1. ZrRu₂Si₂ (space group I4/mmm): PET-OMat-S (machine-learned potential) formation enthalpy -0.77 eV/atom
2. Sr₄ZnIn (space group P4/mmm): PET-MAD-S 1.6 (machine-learned potential) bulk modulus 18 GPa
3. BeCdZn2Te4 (space group Cm): GGA-PBEsol ω_max(Γ) of the simulation cell 446.8 cm⁻¹, mixing energy relative to BeZnTe₂ and CdZnTe₂ in the Cm structure 22.59 meV atom⁻¹
4. ordered In₀.₅Al₀.₅Zr₃ (space group P4/mmm): HSE average DOS within approximately ±0.2 eV of the Fermi level 0.570 states/eV per atom, arithmetic mean of the Voigt and Reuss shear moduli 60.04 GPa, Hill Young's modulus E_H 150.5 GPa, single-crystal elastic constant C11 156.0 GPa, single-crystal elastic constant C12 73.91 GPa, single-crystal elastic constant C13 74.93 GPa
5. Sr2Mg2SiGe (space group Pmc21): GGA-PBEsol arithmetic mean of the Voigt and Reuss shear moduli 34.63 GPa, Hill Young's modulus E_H 82.80 GPa, ω_max(Γ) of the simulation cell 266.3 cm⁻¹, mixing energy relative to SrMgSi and SrMgGe in the Pnma structure 0.094 meV atom⁻¹, ν (Hill average) 0.196, polycrystalline longitudinal sound velocity 5.034 km s⁻¹
6. Sc₂OS (space group R3̄m): GGA-PBEsol ab-plane ρ × λ 47.38 10⁻¹⁶ Ω m², ν (Hill average) 0.243, polycrystalline longitudinal sound velocity 7.819 km s⁻¹, polycrystalline shear wave velocity 4.558 km s⁻¹, Θ_D (elastic) 627.7 K
7. B2 MnPd (space group Pm3̄m), biaxially strained by -1% in the (110) plane: LDA (remark: not the ground state) average DOS within approximately ±0.2 eV of the Fermi level 0.698 states/eV per atom, degree of spin polarisation around E_F -58.89 %, highest spin moment of any atom 3.664 μB, energy relative to the unstrained structure 2.530 meV atom⁻¹, average of the two in-plane principal stresses (tension taken as positive) -2.994 GPa; vs measured: unstrained MnPd (CuAuI type, P4/mmm): ordered moment = 4.4 μB (for Mn, 298 K, neutron diffraction)
8. Sc₃Ag₂Zn (space group P4/mmm): MACE-MPA-0 (machine-learned potential) cell volume per atom 19.9 A^3/atom
9. Ga5PAs3Sb (space group Imm2): GGA-PBEsol lowest zone-center optical phonon frequency (negative if imaginary) 48.94 cm⁻¹, directionally averaged lattice thermal conductivity κ_L at 300 K 18.75 W m-1 K-1, orientation-averaged phonon thermal conductivity at 300 K for isotopically pure material 19.05 W m-1 K-1
10. MoCuZn (space group P4mm): r²SCAN bulk resistivity at room temperature 15.6 μΩ cm
11. CaAl2Te4 (space group P4/nbm), +1% biaxial strain in the (001) plane, other dimensions held: HSE theoretical smallest direct gap 2.041 eV
12. 3R-WS₂ (space group R3m), +2.4% uniaxial deformation along [11̄00]: DSH theoretical bandgap energy 1.57 eV; vs measured: unstrained WS2 (3R, R3m): optical gap = 2.07 eV
13. TiPd (space group P21/m): r²SCAN average DOS within approximately ±0.2 eV of the Fermi level 0.986 states/eV per atom, mean magnitude of the group velocity on the Fermi surface 3.100 10⁵ m/s
14. ordered Ta₂CSi₀.₅Ge₀.₅ (space group P6̄m2): r²SCAN cell volume per atom 13.9 A^3/atom
15. Sr₂CoIrIn₄ (space group Amm2): HSE cell volume per atom 23.8 A^3/atom
16. SrO₂ (space group Immm), at 5 GPa: HSE theoretical bandgap energy 4.35 eV